DFT results

MgZn5Se6 (P3m1), on the lattice of MgZn5S6 by PBEsol => reciprocal of the direction-averaged inverse hole effective mass 0.340 m_e
MgHg2Zn3Te6 (Pmm2, No. 25), 3 GPa by PBEsol => reciprocal of the direction-averaged inverse hole effective mass 0.161 m_e
Sr3GeH2 (Cmcm) by r2SCAN => reciprocal of the direction-averaged inverse hole effective mass 0.816 m_e
Ca2MgSe3 (Immm) by r2SCAN => reciprocal of the direction-averaged inverse hole effective mass 0.465 m_e
NaAlSiSe4 (I-4, No. 82) by r2SCAN => reciprocal of the direction-averaged inverse hole effective mass 1.263 m_e
Ba2CdO3 (I4/mmm), on the lattice of Sr2CdO3 by PBEsol (remark: doubtful) => reciprocal of the direction-averaged inverse hole effective mass 1.364 m_e
TiPt2S6 (R-3, No. 148), 1.5 GPa by rev-vdW-DF2 => reciprocal of the direction-averaged inverse hole effective mass 0.606 m_e
CaN6 (Fddd, No. 70), (100) plane strained biaxially by -1.2% by HSE06 (remark: doubtful) => reciprocal of the direction-averaged inverse hole effective mass 3.657 m_e
Hg3Bi2S2Cl8 (C2/m, No. 12), (100)-plane biaxial strain: +1.6%, cell clamped out of plane by rev-vdW-DF2 (remark: doubtful) => reciprocal of the direction-averaged inverse hole effective mass 3.133 m_e
XeF4 (I4/m, No. 87) by rVV10 => reciprocal of the direction-averaged inverse hole effective mass 2.846 m_e, G_Hill 9.59 GPa, isotropic Young's modulus in the Voigt–Reuss–Hill (VRH) scheme 24.54 GPa, elastic stiffness coefficient c11 45.95 GPa, elastic stiffness coefficient c12 12.30 GPa
MgHgGe2P4 (I-4, No. 82) by WC => reciprocal of the direction-averaged inverse hole effective mass 0.234 m_e
ordered Cd0.5Zn0.5S (P3m1, No. 156), (0001) plane strained biaxially by +1% by PBEsol => reciprocal of the direction-averaged inverse hole effective mass 0.411 m_e, energy relative to the unstrained structure 1.291 meV/atom, ⟨σ∥⟩ (tension positive) 1.103 GPa
Bi2ScSbTe6 (Pm, No. 6) by rVV10 => reciprocal of the direction-averaged inverse hole effective mass 0.169 m_e
W3Se3S2Te (Cm, No. 8), under +2.25% shear between [100] and [010] by r2SCAN+D3(BJ) => reciprocal of the direction-averaged inverse hole effective mass 0.801 m_e, median optical excitation energy 4.212 eV, energy relative to the unstrained structure 2.618 meV/atom, shear component of the stress tensor 1.817 GPa
RbAuF6 (R-3, No. 148) by PBEsol => reciprocal of the direction-averaged inverse hole effective mass 4.538 m_e, G_Hill 7.56 GPa, isotropic Young's modulus in the Voigt–Reuss–Hill (VRH) scheme 19.41 GPa, elastic stiffness coefficient c11 27.63 GPa, elastic stiffness coefficient c12 9.30 GPa
Pb3Mg3S2Se4 (P-3m1, No. 164) by PBEsol => reciprocal of the direction-averaged inverse hole effective mass 0.203 m_e